{"formula": "ordered Cs₀.₅Na₀.₅Li₂Bi", "sg": "P3m1", "xc": "PBEsol", "remark": "doubtful: the cell and its end members may not have kept one structure", "energy relative to the composition-weighted average of CsNa₅Bi₂ and CsLi₅Bi₂ in their P3m1 forms [meV per atom]": 3.047}
{"formula": "UBiTe", "sg": "P4/nmm", "case": "neutral U vacancy, 24-atom cell", "xc": "PBEsol", "near-Fermi-level density of states (DOS, window half-width ≈ 0.4 eV) [states/eV per atom]": 2.047, "spin polarisation near the Fermi level [%]": 85.05, "total spin magnetic moment of the cell [μB]": 16.89, "largest single-site spin moment (m_max) [μB]": 2.272}
{"formula": "PtSSe", "sg": "R3̄m", "xc": "optB88-vdW", "E_f [eV atom⁻¹]": -0.4}
{"formula": "AgAuSb₂Te₂", "sg": "Cm", "xc": "PET-OMat-S (machine-learned potential)", "isotropic shear modulus μ (Hill approximation) [GPa]": 14.23, "modulus of elasticity (Hill average) [GPa]": 35.93, "energy relative to the composition-weighted average of AgSbTe and AuSbTe in their C2/m forms [meV per atom]": 3.531, "Poisson's ratio ν_H in the Hill approximation": 0.262, "aggregate compressional wave velocity V_P [km s⁻¹]": 2.402, "transverse wave speed c_T in a polycrystalline solid [km s⁻¹]": 1.363}
{"formula": "MgLaSn", "sg": "P6₃/mmc", "case": "neutral Mg antisite on the Sn site, 36-atom host supercell, chemical potentials taken from the elemental phases", "xc": "LDA", "remark": "doubtful: it includes the strain energy of another functional's geometry", "formation energy E_f [eV]": 1.6}
{"formula": "NbPO5", "sg": "P4/nmm", "case": "Ta substituting for Nb, 1 in 4", "xc": "PBEsol", "substitution energy E_sub [eV]": -0.6}
{"formula": "K3Ta2PbO9", "sg": "P-3m1", "case": "neutral K vacancy (site 2 of 2), 30-atom cell", "xc": "r²SCAN", "near-Fermi-level density of states (DOS, window half-width ≈ 0.4 eV) [states/eV per atom]": 0.541}
{"formula": "Li6AsSb", "sg": "P-6m2", "case": "(11-20) surface, 11.2 Å film", "xc": "BLYP", "electron affinity [eV]": 2.6}
{"formula": "HfMn₄Al", "sg": "F4̄3m", "xc": "PBEsol", "cell parameter a [angstrom]": 6.713}
{"formula": "GeAs₂Te₄", "sg": "R3̄m", "case": "Fe substitutional on Ge, 25% Fe-doped", "xc": "r2SCAN+rVV10", "cell parameter a [angstrom]": 4.073, "lattice parameter c [angstrom]": 40.01, "⟨d_NN⟩ (dopant site, 6-fold coordination) [angstrom]": 2.805, "per-atom volume change ΔV/V_0 [%]": -1.258}
{"formula": "Sn₃S₅Se", "sg": "P31m", "xc": "LDA", "hole effective mass m_h* harmonically averaged over directions [m₀]": 0.512}
{"formula": "SrY₂Ag₂Al₇", "sg": "C2/m", "case": "neutral vacancy on the Ag sublattice, 36 atoms/cell", "xc": "r²SCAN", "near-Fermi-level density of states (DOS, window half-width ≈ 0.4 eV) [states/eV per atom]": 0.408}
{"formula": "BaTiS4", "sg": "C2/c", "case": "Nb substituting for Ti, 1 in 8", "xc": "MACE-MPA-0 (machine-learned potential)", "substitution energy E_sub [eV]": 0.7}
{"formula": "ordered WSe₀.₅Te₁.₅", "sg": "P2₁/m", "case": "freestanding sheet, thickness 1 layer", "xc": "HSE12s", "remark": "doubtful", "electron affinity [eV]": 3.8}
{"formula": "Co₂AgAl", "sg": "P6̄m2", "case": "(112̄0) surface plane, 6.7 Å thick film", "xc": "HSE06", "remark": "doubtful: it includes the strain energy of another functional's geometry", "surface energy γ [J m-2]": 1.3}
{"formula": "VCo₃Ni₄", "sg": "I4/mmm", "case": "(100) surface plane, 5.2 Å thick film", "xc": "r²SCAN", "remark": "doubtful", "vacuum work function [eV]": 4.6}
{"formula": "Ba₂Mg₆Ge₃", "sg": "P6̄2m", "xc": "SCAN+rVV10", "reflectance R at λ = 589 nm [%]": 52.29, "refractive index at 589 nm": 4.037, "k (589 nm)": 2.912, "refractive index at 193 nm": 0.620, "k (193 nm)": 1.677}
{"formula": "Co₃Pt", "sg": "I4/mmm", "case": "(100) surface plane, 7.2 Å thick film", "xc": "PBEsol", "average nearest-neighbor distance ⟨d_NN⟩ [angstrom]": 2.446, "extent of the slab's atomic coordinates along the surface normal [angstrom]": 5.549, "smallest interatomic separation [angstrom]": 2.384}
{"formula": "Y₂IrIn", "sg": "P4/mmm", "case": "(110) surface plane, 9.7 Å thick film", "xc": "HISS", "near-Fermi-level density of states (DOS, window half-width ≈ 0.2 eV) [states/eV per atom]": 0.527}
{"formula": "CaCuSn", "sg": "Pnma", "case": "neutral Sn antisite on the Ca site, 24 atoms/cell", "xc": "r²SCAN", "near-Fermi-level density of states (DOS, window half-width ≈ 0.4 eV) [states/eV per atom]": 0.415}
{"formula": "BaCuO₆I", "sg": "P312", "xc": "HSE06", "calculated energy gap between occupied and unoccupied states [eV]": 2.596, "largest single-site spin moment (m_max) [μB]": 1.086}
{"formula": "ZrAg₄", "case": "(110)-oriented slab, thickness ≈ 14 Å, indexed as {210} in the underlying cubic cell, Au substituted for the outermost Ag", "xc": "MVS", "near-Fermi-level density of states (DOS, window half-width ≈ 0.2 eV) [states/eV per atom]": 0.408}
{"formula": "RuSeTe", "sg": "P21/c", "xc": "LAK", "remark": "doubtful: it includes the strain energy of another functional's geometry", "E_f [eV atom⁻¹]": -0.4}
{"formula": "Rb₂As₃", "sg": "Fmmm", "case": "neutral interstitial As, 30 atoms/cell", "xc": "HSE06", "calculated widest DOS gap near the Fermi level E_F [eV]": 0.870, "calculated energy gap between occupied and unoccupied states [eV]": 0.000}